First-principles data

When atomic Ru adsorbed on Al-terminated RuAl(100) precovered with 9.3 Al per nm² (1.07 nm² cell) is calculated with rev-vdW-DF2, the adsorbate net charge from Bader charge analysis is -2.45 e, the Δφ on adsorption is 0.08 eV and the highest harmonic vibrational frequency of the adsorbate is 178 1/cm.

We ran r2SCAN+rVV10 on AlEt3 adsorbed on bare Si0.5Ge0.5(100), with buckled dimers (p(2×2)) (coverage 0.82 per nm², intact) (remark: one random arrangement of the alloy; at best metastable, as a reacted form is lower in r2SCAN+rVV10) and found that its Q_Bader(adsorbate), net is 0.03 e and its vacuum level shift ΔE_vac due to adsorption is -0.02 eV.

When CF3 adsorbate on the (101) surface of α-cristobalite SiO2 bearing 2.4 Me3SiO– and 2.4 OH groups per nm² (coverage 0.61 per nm², intact) is calculated with r2SCAN+rVV10 (remark: one of several forms of this termination; at best metastable, as a reacted form is lower in r2SCAN+rVV10), the Q_Bader(adsorbate), net is -0.03 e, the vacuum level shift ΔE_vac due to adsorption is 0.05 eV and the unsigned net spin moment of the adsorbate by Hirshfeld population analysis is 0.96 μ_B.

When atomic O adsorbed on Rh(111) precovered with 2.0 CH2CHCH2 per nm² (1.01 nm² cell) is calculated with rev-vdW-DF2, the adsorbate net charge from Bader charge analysis is -0.76 e, the Δφ on adsorption is 0.10 eV and the highest harmonic vibrational frequency of the adsorbate is 485 1/cm.

When CH2CHC(O)CHCHCHC* on Ni(111) is calculated with rev-vdW-DF2 (remark: close to its periodic image, so may depend on the cell's size), the adsorbate net charge from Bader charge analysis is -1.14 e, the work-function difference between the surface with and without the adsorbate, one adsorbate per 0.85 nm² is -0.85 eV and the highest harmonic vibrational frequency of the adsorbate is 3040 1/cm.

We ran r2SCAN+rVV10 on AlCl3 on bare CoSi2(111) terminated by a Si-Co-Si trilayer (coverage 0.91 per nm², intact) and found that its Q_Bader(adsorbate), net is -0.07 e and its ΔΦ is 0.08 eV.

We ran rev-vdW-DF2 on CH3C(C)CH3* on Ru(10-11) and found that its adsorbate net charge from Bader charge analysis is -0.54 e, its work-function difference between the surface with and without the adsorbate, one adsorbate per 0.93 nm² is -0.61 eV and its highest harmonic vibrational frequency of the adsorbate is 2986 1/cm.

When NH on the Al-terminated (110) surface of Al3Ti is calculated with rev-vdW-DF2, the adsorbate net charge from Bader charge analysis is -1.55 e, the work-function difference between the surface with and without the adsorbate, one adsorbate per 1.4 nm² is -0.17 eV and the highest harmonic vibrational frequency of the adsorbate is 3423 1/cm.

We ran r2SCAN+rVV10 on CH4 adsorbed on bare bixbyite In2O3(111) (coverage 0.56 per nm², intact) and found that its Q_Bader(adsorbate), net is 0.00 e and its vacuum level shift ΔE_vac due to adsorption is -0.11 eV.

We ran rev-vdW-DF2 on CHCHCHCHCHCH adsorbed on Mo(110) and found that its adsorbate net charge from Bader charge analysis is -2.06 e, its work-function difference between the surface with and without the adsorbate, one adsorbate per 1.12 nm² is -0.63 eV and its highest harmonic vibrational frequency of the adsorbate is 3029 1/cm.

We ran rev-vdW-DF2 on adsorbed Ti(C6H6) on the Si-terminated (111) surface of C54-phase TiSi2 at a preadsorbed Si coverage of 17.6 atoms nm⁻² (1.82 nm² cell) (remark: the surface itself rearranges; the layer rearranges into a lower form than its reference; an adsorbed state may be short-lived; the layer is metastable) and found that its adsorbate net charge from Bader charge analysis is 1.03 e, its Δφ on adsorption is -0.82 eV and its highest harmonic vibrational frequency of the adsorbate is 3119 1/cm.

We ran rev-vdW-DF2 on Cu(CF3C(O)CC(CF3)O)(vtms) adsorbed on Cu(111) (vtms: vinyltrimethylsilane, SiC5H12) (remark: some starts fell apart, so it may be short-lived) and found that its adsorbate net charge from Bader charge analysis is -0.75 e, its work-function difference between the surface with and without the adsorbate, one adsorbate per 1.41 nm² is -0.22 eV and its highest harmonic vibrational frequency of the adsorbate is 3083 1/cm.